First-principles data

According to r²SCAN ΔSCF on r²SCAN+rVV10 geometries, a surface Cu atom (bonded to H and 2 O; 0.6 Å below the adsorbate-free surface's top heavy atom) beside reacted SiH4 (split into SiH3 (on Cu and O) and H (on Cu)) on pristine Cu2O(111) (surface concentration Γ = 0.81 nm⁻²) (remark: its lab check passed, but had no case like this; another termination may be more stable; the surface is metastable, as it has a lower form; includes a rearrangement of the slab; its calibration, in a metal, may not carry over; other products may be lower; less sure for a transition metal in a compound) has a Cu 2p3/2 core-level binding energy (CLBE, from the surface's pre-adsorption vacuum level, aligned to one measured peak) of 937.54 eV.
At the hybrid DFT (HSE06) level, near-interface H interstitial in HfO2/Ge(001) (0.1 Å into the Ge from interface 2, the lower (001) face of Ge against HfO2, bonded to 1 O at charge +1, bonded to 1 O at charge -1) (remark: one site in one model; one charge is only metastable; includes a wider rearrangement of the stack; the H stays a proton, with its electrons on the stack's own atoms; its depth differs with its charge; this method missed its lab check; includes rebonding) shows an offset ΔQ of the potential energy minima in the configuration coordinate diagram, +1/0 of 32.2 amu^½ Å.
At the TASK on r²SCAN+rVV10 geometries level, P-doped 2H-MoSe2 (P63/mmc) with 1% of Se sites substituted (3.2×10²⁰ cm⁻³) (layered crystal in bulk form, neutral dopant superlattice, r2SCAN+rVV10 cell parameters of the undoped host, SOC excluded) (remark: not checked against measurements) shows an energy of the conduction valley at 0.25 of the way from K to H relative to the band edge in the undoped host of 0.032 eV, a doping-induced change in the separation from the CB minimum of the conduction valley at 0.25 of the way from K to H of -0.010 eV, a depth of the K valence valley below the VBM, undoped host of 0.330 eV and a doping-induced change in the energy separation between the valence band maximum and the valence valley at K of 0.029 eV.
At the DFT (PBEsol) level, Al_6 cluster on the clean RuO2(110) surface (most stable isomer lying flat on the surface) (remark: the slab's magnetism may be an artefact) shows a minimum Al-Al interatomic distance in the cluster of 2.55 Å, a shortest bond length to surface O of 1.78 Å, a net Bader charge of the cluster of 7.24 e, a sum of the Hirshfeld spin moments of the cluster atoms of 0.0 μ_B and an adhesion energy from a single-point free-cluster reference at the supported geometry (positive if bound) of 17.94 eV.
According to r²SCAN+rVV10, layered hexagonal (held flat) ZnO with Be on 8.33% of the cation sites (clamped to the wurtzite phase's (0001) plane at -3% biaxial strain, one quasi-random Zn44Be4O48 cell) (remark: not checked against measurements) has a cell parameter a of 3.083 Å and a c-axis lattice constant of 5.655 Å.
According to LAK on r²SCAN geometries, an O atom (bonded to 3 In and 1 Zn; to 2 In and 1 Zn without the defect; 3.61 Å from the defect) at an O vacancy holding two H (charge +2; as one H on metal and a hydroxyl; the missing O was bonded to 2 In and 2 Zn; nearest metals Zn at 2.2 Å, In at 2.2 Å, Zn at 2.3 Å, In at 2.6 Å and In at 2.9 Å) in amorphous In-Zn mixed oxide with a molar In-to-Zn ratio of 2:1 (remark: such values missed their lab check; a learned potential made the glass; includes a lasting rearrangement of the glass) has a ¹⁷O quadrupolar coupling constant C_Q of 3.22 MHz.
At the LAK on r²SCAN geometries level, vanadium-doped silicon (Fd-3m) with a substitutional dopant concentration of 3.9×10²⁰ cm⁻³ (0.781 at.%) (periodic dopants in the neutral charge state, lattice vectors of the r2SCAN-relaxed undoped host, spin-orbit effects omitted) (remark: not checked against measurements; its carriers are neither clearly free nor bound; the valence band edge is ill-defined) shows a centroid of the minority-spin V d resonance in the conduction band, measured from the valence band maximum of 2.39 eV, a bottom of the V d level in the conduction band in the minority-spin channel, referenced to the valence band maximum of 1.91 eV, a top of the minority-spin V d level in the conduction band above the valence band edge of 3.06 eV, a filling fraction of the minority-spin V d level resonant with the conduction band of 0.0 % and a minority-spin V d conduction-band level weight on V of 32 %.
At the RPBE on r²SCAN geometries level, an Zn atom occupying an Ti site in amorphous Ti35Al15N50 (average over sites) (remark: not checked against measurements; a learned potential made the glass) shows a ΔE_sub, reference: bulk Zn, bulk Ti of 2.54 eV.